Formula & Symmetry & Functional & Orientationally averaged effective hole mass (harmonic average) [mₑ] \\
\hline
LaScO$_{3}$ (lanthanum scandate) & P3m1 & WC & 1.980 \\